Computed values

| compound | case | method | remark | result |
|---|---|---|---|---|
| w-AlN | Ge-Sc pair (Ge_Al–Sc_Al), charge +1, atom: N with 1 Ge at 1.85 Å, 2 Al at 1.89 to 1.91 Å and 1 Sc at 2.08 Å, 1.8 Å from the defect | r²SCAN ΔSCF | such values missed their lab check | N 1s binding energy shift with respect to the pristine bulk 0.85 eV; initial-state component of the nitrogen 1s XPS chemical shift, referenced to the defect-free host 1.09 eV; ΔEB(N 1s) due to final-state effects (vs. the pristine host) -0.24 eV |
| amorphous Si3N4 (F: 4.3 nm⁻², NH: 4.3 nm⁻²) | N atom (bonded to 3 H, and to Si of the surface; donating an H bond to N) of intact adsorbed NH3, coverage = 0.86/nm2 | HSE06 ΔSCF on r²SCAN+rVV10 geometries | not checked against measurements; one small patch, and a learned potential made the glass; the surface is metastable, as it has a lower form | N 1s XPS peak shift in binding energy, referenced to N with 3 bonded H neighbours in NH3 vapour 0.75 eV |
| bare Si(111), with adatoms and rest atoms (2×2) | N atom (bonded to 2 C, and to Si of the surface) of intact adsorbed pyridine, coverage 0.65 per nm² | HSE06 ΔSCF on r²SCAN+rVV10 geometries | not checked against measurements; the real surface's full reconstruction is left out | N 1s CLS relative to N bonded to 2 C in gas-phase pyridine -1.17 eV |